Co₄HfV₃ (Im3̄m) by PET-OMat-S (machine-learned potential) => transverse speed of sound in a polycrystal 2.783 km/s, elastic Debye temperature 393.5 K